Simulation summary

The reaction O-Zr(NEtMe)(OH)2* + H2O → O-Zr(OH)3* + HNEtMe (co-reactant's ligand exchange; following O-H* + Zr(NEtMe)4 → O-Zr(NEtMe)3* + HNEtMe and then O-Zr(NEtMe)3* + H2O → O-Zr(NEtMe)2(OH)* + HNEtMe and then O-Zr(NEtMe)2(OH)* + H2O → O-Zr(NEtMe)(OH)2* + HNEtMe; the grafted Zr is bonded to one O and one OH of the surface) on α-cristobalite SiO2(101) surface with 4.9 single silanol groups/nm² (in-plane supercell area of 1.63 nm²) was studied in r²SCAN+rVV10 (remark: charges from the smooth valence density), where its Bader charge of the reacting Zr atom at the transition state equals 2.65 e, its Bader charge of the reacting N atom at the transition state equals -1.29 e, its Bader charge of the reacting O atom at the transition state equals -1.32 e and its Bader charge of the reacting H atom at the transition state equals 0.60 e.